According to r2SCAN meta-GGA, orthorhombic AuNiMn (Cmcm, no. 63) has a magnitude of ms(Mn) with SOC of 3.92 Bohr magnetons and a magnitude of ms(Ni) with SOC of 0.62 Bohr magnetons.
At the r2SCAN meta-GGA level, orthorhombic AlCa4 (Ibam, no. 72) shows an average Ca Bader charge of 0.77 e and an average Al Bader charge of -2.81 e.
At the r2SCAN meta-GGA level, monoclinic ErCsP2O7 (P2_1/c, no. 14) shows a CBM effective mass of 0.51 m_e.
According to r2SCAN+U, monoclinic Ni5Se6O16H2Cl4 (C2/c, no. 15) has a volume per atom of 15.7 Å3/atom.
According to r2SCAN meta-GGA, BiCuS2 (Pm) has a stiffness coefficient c44 of 15.6 GPa, a stiffness coefficient c55 of 27.8 GPa, a stiffness coefficient c66 of 4.9 GPa, a stiffness coefficient c15 of -13.0 GPa, a stiffness coefficient c25 of -9.9 GPa and a stiffness coefficient c35 of -2.1 GPa.
According to r2SCAN meta-GGA, tetragonal Al4Ga3MgCa2 (P-4m2, no. 115) has an optical dielectric constant (real part, 633 nm) of 7.4 and an imaginary relative permittivity (2nk) at 633 nm of 33.
At the r2SCAN meta-GGA level, MgZrO3 (R-3) shows an in-plane (ab) electron effective mass of 2.8 m_e and a me* along c of 8.6 m_e.
According to r2SCAN meta-GGA, hexagonal Ni4DyB (P6/mmm, no. 191) has a compression modulus of 177 GPa.